First-principles data

selenium-doped In2O3 (Ia-3) with [Se_O] = 1.9×10²¹ cm⁻³ (4.17% of that sublattice), neutral dopants in a periodic supercell, undoped r2SCAN lattice parameters, without SOC by LAK on r2SCAN geometries (remark: not checked against measurements) → theoretical band center of the lowest impurity band in the band gap, measured from the valence band maximum 0.32 eV, theoretical lower band edge of the lowest impurity band inside the band gap above the valence-band top 0.13 eV, theoretical upper edge of the lowest in-gap impurity band above the VBM 0.48 eV, electron filling of the lowest impurity band in the bandgap 100 %, selenium share of the lowest impurity-derived band in the band gap 25 %, share of the lowest impurity band in the gap residing on Se's neighboring atoms 9 %
β-Ga2O3 (C2/m) with P on 8.33% of the Ga sites (3.2×10²¹ cm⁻³), periodic array of neutral dopants, site beside 4 O, at the undoped r2SCAN lattice, site symmetry m, no spin-orbit coupling by HSE06 on r2SCAN geometries (remark: not checked against measurements; another form is close in energy, and other methods may prefer it) → theoretical band center of the lowest impurity band in the band gap, measured from the valence band maximum 0.07 eV, theoretical lower band edge of the lowest impurity band inside the band gap above the valence-band top 0.02 eV, theoretical upper edge of the lowest in-gap impurity band above the VBM 0.12 eV, electron filling of the lowest impurity band in the bandgap 100 %, phosphorus share of the lowest impurity-derived band in the band gap 1 %, share of the lowest impurity band in the gap residing on P's neighboring atoms 54 %